First-principles data

According to HSE, a substitutional Te dopant neighboring a substitutional Sn dopant in c-elemental silicon (charge +1, spin 1/2, about C3v symmetry, nucleus: Si with 4 Si at 2.35 to 2.36 Å, 5.74 Å from the atom with the most spin, mean of 3 alike) (remark: probably depends on the cell's size; the isotropic part lacks core polarization) has an isotropic ²⁹Si hyperfine coupling a of -18.1 MHz and an axial ²⁹Si hyperfine coupling b (A∥ = a + 2b) of -0.23 MHz.

According to PBEsol on HSE06 geometries, a Tc substitutional on Si in β-trisilicon tetranitride (#176) (charge +1, spin 1, about Cs symmetry, nucleus: Si with 4 N at 1.72 to 1.76 Å, 3.23 Å from the atom with the most spin, mean of 2 alike) (remark: the isotropic part lacks core polarization) has an isotropic ²⁹Si hyperfine coupling a of -13.0 MHz and an axial ²⁹Si hyperfine coupling b (A∥ = a + 2b) of -1.23 MHz.

According to r2SCAN on HSE06 geometries, a vanadium substitutional on Si neighboring a P substitutional on C in 4H-carborundum (#186) (4H polytype, charge 0, spin 1, on the quasi-cubic site of C and the quasi-cubic site of Si, about C3v symmetry, nucleus: Si with 4 C at 1.84 to 1.90 Å, 3.17 Å from the atom with the most spin, mean of 6 alike) (remark: the isotropic part lacks core polarization) has an isotropic ²⁹Si hyperfine coupling a of -7.83 MHz and an axial ²⁹Si hyperfine coupling b (A∥ = a + 2b) of -0.59 MHz.

At the DD-PBE0 on HSE06 geometries level, Si on Zr's site next to Si on Zr's site in monoclinic ZrO2 (P21/c) (charge -1, spin 1/2, about C1 symmetry, nucleus: Si with 6 O at 1.78 to 1.87 Å, part of the defect, 3.31 Å from the atom with the most spin) (remark: this charge is never the stable one; the isotropic part lacks core polarization) shows an isotropic ²⁹Si hyperfine coupling a of -94.9 MHz and an axial ²⁹Si hyperfine coupling b (A∥ = a + 2b) of -1.56 MHz.

According to DD-PBE0 on HSE06 geometries, Zn on Si's site in zinc-blende SiGe (F-43m) (an ordered alloy, charge -1, spin 1/2, about Cs symmetry, nucleus: Si with 4 Ge at 2.40 Å, 6.02 Å from the atom with the most spin, mean of 2 alike) (remark: probably depends on the cell's size; the isotropic part lacks core polarization) has an isotropic ²⁹Si hyperfine coupling a of -3.50 MHz and an axial ²⁹Si hyperfine coupling b (A∥ = a + 2b) of -1.72 MHz.

According to PBEsol on HSE06 geometries, a Mg substitutional on Si neighboring a Hf substitutional on Si in quartz (silicon(IV) oxide) (#154) (charge -1, spin 1/2, about C1 symmetry, nucleus: Si with 4 O at 1.61 to 1.62 Å, 3.14 Å from the atom with the most spin) (remark: HSE06, which gave the structure, may spread the hole too far; the isotropic part lacks core polarization) has an isotropic ²⁹Si hyperfine coupling a of 0.41 MHz and an axial ²⁹Si hyperfine coupling b (A∥ = a + 2b) of -0.39 MHz.

At the r2SCAN on HSE06 geometries level, the O vacancy neighboring a N substitutional on O in zirconium(IV) silicate (ZrSiO4) (#141) (charge 0, spin 1/2, about Cs symmetry, nucleus: Si with 2 O at 1.63 Å and 1 N at 1.64 Å, with the most spin) (remark: this charge is never the stable one; the isotropic part lacks core polarization) shows an isotropic ²⁹Si hyperfine coupling a of -294 MHz and an axial ²⁹Si hyperfine coupling b (A∥ = a + 2b) of -35.4 MHz.

According to HSE, interstitial H neighboring a P substitutional on Si in hafnon (hafnium(IV) silicate) (charge -1, spin 1/2, about C1 symmetry, nucleus: Si with 4 O at 1.63 to 1.64 Å, 3.32 Å from the atom with the most spin) (remark: this charge is never the stable one; the isotropic part lacks core polarization) has an isotropic ²⁹Si hyperfine coupling a of 2.33 MHz and an axial ²⁹Si hyperfine coupling b (A∥ = a + 2b) of -1.14 MHz.

According to HSE, a C substitutional on N neighboring a C substitutional on N in disilicon dinitride oxide (Si2N2O) (#36) (charge -1, spin 1/2, about C1 symmetry, nucleus: Si with 1 O at 1.64 Å, 1 N at 1.75 Å and 2 C at 1.75 to 1.80 Å, 1.8 Å from the atom with the most spin) (remark: the isotropic part lacks core polarization) has an isotropic ²⁹Si hyperfine coupling a of 36.1 MHz and an axial ²⁹Si hyperfine coupling b (A∥ = a + 2b) of -0.64 MHz.